Computed values

HSE06 (partly with r²SCAN force constants) + T-matrix and Boltzmann transport predicts that P on O's site in wurtzite ZnO (P63mc) (charge -1, no free-carrier scattering, averaged over directions) (remark: the same calculation in r2SCAN missed its lab check on dopants that give free carriers; the defect's scattering is probably a little low; the change in the bonds probably reaches beyond the atoms calculated) has a lattice thermal conductivity at 300 K (1e17 defects/cm³) of 54.1 W/(m K), a lattice thermal conductivity at 300 K (1e18 defects/cm³) of 53.8 W/(m K), a lattice thermal conductivity at 300 K (1e19 defects/cm³) of 50.9 W/(m K), a lattice thermal conductivity at 300 K (1e20 defects/cm³) of 37.5 W/(m K) and a lattice thermal conductivity at 300 K (1e21 defects/cm³) of 17.8 W/(m K).

ωB97X-D3(BJ) gives the transition state of the gas-phase protolysis SnCl4 + HI → SnCl3I + HCl (singlet path) a magnitude of the imaginary frequency of 731 cm-1, a Cl-I distance (additional bond between the two reactants) of 3.28 Å, a Cl-I Mayer bond order (additional bond between the two reactants) of 0.13 and a total Hirshfeld charge on the first reactant's atoms of -0.07 e.

CCSD(T)//PBE0-D3(BJ) predicts that the gas-phase reaction Al(NMe2)3 + NH3 → Al(NH2)(NMe2)2 + HNMe2 (remark: not checked against measurements; the saddle lies below the separated products; the reactants first form a complex; the barrier from the reactants' complex may be much higher) has an activation enthalpy at 298 K (one step, from separated reactants) of -22.4 kJ/mol.

HSE06 on r²SCAN geometries gives an O atom (bonded to 1 In and 2 Zn; 3.92 Å from the defect) at interstitial H (charge +1; as a hydroxyl; nearest metals In at 2.6 Å, In at 2.7 Å, In at 2.7 Å, Zn at 2.7 Å and Zn at 3.6 Å) in InGaZnO4 (amorphous, low density, 5.24 g/cm³) (remark: such values missed their lab check; a learned potential made the glass) a quadrupole coupling C_Q of ¹⁷O of -4.99 MHz.

r²SCAN predicts that Co migration by the vacancy mechanism in Ta2AlC (P63/mmc) (on Al's site, paired with a vacancy of Al) (remark: not checked against measurements; a lower path may be missing; activation energies built on it missed their lab check) has a migration barrier (within the (001) plane) of 0.86 eV and a top of the highest hop in which the guest moves (above the lowest guest-vacancy pair) of 0.86 eV.

rev-vdW-DF2 predicts that the reaction CHOH* → HCO* + H* on Co/Si-terminated CoSi2(110) has a O-H distance in the transition state (breaking bond) of 1.31 Å, a magnitude of the transition state's imaginary frequency (rigid slab) of 1277 cm-1, a net Bader charge on the adsorbate in the transition state of -1.35 e and a zero-point correction to the forward barrier of -0.19 eV.

transition-state theory on r²SCAN+rVV10 gives the reaction Si-O + NH3 → Si-NH2 + H-O of one molecule with one Si-O bond in fluorosilicate glass (SiOF) with 7 atomic percent fluorine (model composition Si36F8O68) (single site chosen for a low-energy TS and product: bond length 1.63 Å, Si under attack bound to 4 O, departing O bound to 2 Si with a bond angle of 123°) (remark: not checked against measurements; the glass is a bond-switching model; other bonds change too; no tunnelling or back reaction) a log10 of the rate per bond in s⁻¹ (in equilibrium with the gas at 1 bar, 400 °C) of 1.2 and a log10 of the rate per bond in s⁻¹ (in equilibrium with the gas at 1 bar, 900 °C) of 2.7.

HSE06 ΔSCF on r²SCAN geometries predicts that Mg on Al's site next to a vacancy of O in α-Al2O3 (R-3c) (charge +1, atom: O with 3 Al at 1.80 to 1.95 Å and 1 Mg at 1.91 Å, 1.9 Å from the defect) (remark: such values missed their lab check) has a core-level O 1s binding-energy shift (relative to the perfect crystal) of -0.16 eV.

PBE0-D3(BJ)//ωB97X-D3(BJ) gives electron-impact cracking of TeCl(SH) gas to Te(SH)⁺ + Cl + 2e⁻ (remark: not checked against measurements; a ground state's spin is unsure) a thermochemical threshold energy at 0 K of 11.11 eV.

r²SCAN+rVV10 predicts that the reaction BCl3 → BCl2* + Cl* (with further changes of bonds, opening one of the surface's Si-Ge bonds) on chlorine-passivated Si0.5Ge0.5(100)-(2×1) surface with a single Cl on every dimer atom (cell footprint 1.22 nm²) (remark: not checked against measurements; one random arrangement of the alloy; other bonds change too) has a reaction energy (from the separated reactants to the adsorbed products) of 0.89 eV.

RPBE//rev-vdW-DF2 predicts that the loss of one F atom from adsorbed CF2O to the Rh(111) surface, leaving CFO* and F* (remark: no saddle was found on the path) has an energy of the proposed path's top relative to the gas-phase reactant of 0.38 eV.

r²SCAN + defect scattering theory predicts that off-center substitutional N at the Ni site in nickel monoaluminide (Pm-3m) (remark: not checked against measurements) has a residual resistivity in the dilute limit of 13.4 μΩ cm per at.%.

rev-vdW-DF2//r²SCAN+rVV10 predicts that the etch step (*O)Si(OH)3 + HCOOH(g) → *OH + Si(OCHO)(OH)3(g) (HCOOH breaking the last Si-O back bond; once the site has reacted with 2 H2O) on α-cristobalite SiO2(101) with 4.9 single silanols per nm² (1.63 nm² cell) (remark: not checked against measurements) has an adsorption energy before reaction (negative if bound) of -0.84 eV, a reaction energy (from the separated reactants to the separated products) of 0.81 eV, a reaction energy (from the separated reactants to the separated products, at the best site found) of 0.70 eV, a reaction energy (from the separated reactants to the adsorbed products, before desorption) of -0.31 eV and a desorption energy of the gaseous product of 1.13 eV.

r²SCAN+rVV10//rev-vdW-DF2 predicts that CN on CoSi(100) with mixed Co/Si termination (1.17 nm² of surface per periodic cell) (remark: not checked against measurements; the slab's lower magnetic state isn't used) has a mean formation energy per adsorbate (0.9 per nm², against CH4(g), NH3(g) and H2(g)) of 2.48 eV, a mean formation energy per adsorbate (5.1 per nm², against CH4(g), NH3(g) and H2(g)) of 2.64 eV and a mean formation energy per adsorbate (6.8 per nm², against CH4(g), NH3(g) and H2(g)) of 2.68 eV.

rev-vdW-DF2 gives the reaction Ta(NH2)Cl3* → TaCl3* + NH2* on N-terminated ε-TaN(10-11) (remark: this method missed its lab check) an activation barrier from the adsorbed reactant of 0.53 eV.

HSE06 on r²SCAN geometries gives the double Shockley stacking fault (6,2) on (0001) in SiC (P63mc) (4H polytype, Zhdanov numbers counted towards the Si face, with 2×10²⁰ free electrons per cm³) (remark: not checked against measurements) a fault energy of -65.0 mJ/m².